When the gas-phase reaction AlH2(hmds) → AlH + SiMe3(NHSiMe3) (hmds: bis(trimethylsilyl)amido) is calculated with PBE0-D3(BJ) (remark: not checked against measurements), the reaction enthalpy at 298 K is 215.1 kJ mol⁻¹ and the entropy of reaction at 298 K and 1 bar is 153 J/(mol K). When the gas-phase reaction AsH2(NEt2) → AsH + HNEt2 is calculated with ωB97M(2)//PBE0-D3(BJ) (remark: not checked against measurements), the reaction enthalpy at 298 K is 125.0 kJ mol⁻¹. When the gas-phase reaction BH2I → BH + HI is calculated with ωB97M(2)//PBE0-D3(BJ) (remark: not checked against measurements), the reaction enthalpy at 298 K is 418.7 kJ mol⁻¹. When the gas-phase abstraction reaction of H atoms with SiBr<sub>4</sub> to give SiBr<sub>3</sub> and HBr is calculated with PW6B95-D3(BJ)//ωB97X-D3(BJ), the enthalpy of reaction at 298 K is -1.1 kJ mol⁻¹.